According to r2SCAN+rVV10 with HSE06 band edges, I-42d CuInS2(110) on Fm-3m Mg2Ge(110) has a valence offset (film less substrate) of -1.03 eV and a conduction offset (film less substrate) of -0.27 eV.

According to HSE06 + SOC, the junction between GeSn (Sn fraction 0.125) and AlAsSb (Sb fraction 0.25) on a (110) Ge substrate has a hole barrier from the first layer into the second of 1.006 eV, a calculated first layer's gap of 0.266 eV and a calculated second layer's gap of 1.260 eV.

At the dielectric-dependent PBE0 level, an amorphous SmYO3/4H-SiC gate stack (remark: a learned potential made the glass; 4f levels left out) shows a calculated insulator gap of 5.429 eV.

At the r2SCAN+rVV10 level, C2/m Nb2Se(001) on F-43m InP(110) shows a shortest distance across of 2.62 Å and an interface dipole of -1.01 eV.

At the r2SCAN+rVV10 with HSE06 band edges level, P2/c GdTaO4(001) on P-4m2 AlGaAs2(112) [zincblende (110)] (remark: 4f levels left out) shows a valence offset (film less substrate) of -3.69 eV and a conduction offset (film less substrate) of 0.16 eV.

According to r2SCAN+rVV10 with HSE06 band edges, a MoSe2(0001) [P63/mmc]/Ta3N5(110) [Cmcm] junction has a valence offset (film less substrate) of 0.42 eV and a conduction offset (film less substrate) of -0.41 eV.

According to dielectric-dependent PBE0, an amorphous ZrO1.71N0.19/GaAs gate stack (remark: a learned potential made the glass; this method failed its lab check) has a calculated insulator gap of 4.737 eV.

According to r2SCAN+rVV10 with HSE06 band edges, MgPdF6(01-12) [R-3] contacted by ZrGe(010) [Pnma] (remark: this method failed a lab check: a barrier's change between two metals on one substrate) has an electron barrier of 1.16 eV and a hole barrier of 3.08 eV.

According to HSE06 + SOC, the junction between AlGaAs (Al fraction 0.5625) and Ge on a (110) GaAs substrate has a hole barrier from the first layer into the second of -0.950 eV, a calculated first layer's gap of 1.943 eV and a calculated second layer's gap of 0.711 eV.

According to r2SCAN+rVV10 with HSE06 band edges, an Al4C3(0001) [R-3m]/MoS2(0001) [P63/mmc] junction has a valence offset (film less substrate) of 0.79 eV and a conduction offset (film less substrate) of 1.49 eV.

According to r2SCAN+rVV10 with HSE06 band edges, Im-3m Fe(110) on I-42m Zr3GeO8(103) (remark: this method failed a lab check: a barrier's change between two metals on one substrate) has an electron barrier of 1.50 eV and a hole barrier of 4.21 eV.

At the r2SCAN+rVV10 level, Ir(001) bonded to rutile-structured GeO2(110) shows a spacing of 1.78 Å.